{"compound": "Ba4Cu3In", "space_group": "Pmm2", "method": "r²SCAN", "interband part of Im ε(ω) at a photon energy of 0.5 eV": 52, "interband part of Im ε(ω) at a photon energy of 0.75 eV": 29, "interband part of Im ε(ω) at a photon energy of 1 eV": 21, "interband part of Im ε(ω) at a photon energy of 1.25 eV": 19, "interband part of Im ε(ω) at a photon energy of 1.5 eV": 19, "interband part of Im ε(ω) at a photon energy of 2 eV": 11}
{"compound": "SrNiRuGa2", "space_group": "I-4m2", "method": "r²SCAN", "interband part of Im ε(ω) at a photon energy of 3 eV": 8.5, "interband part of Im ε(ω) at a photon energy of 5 eV": 4.4}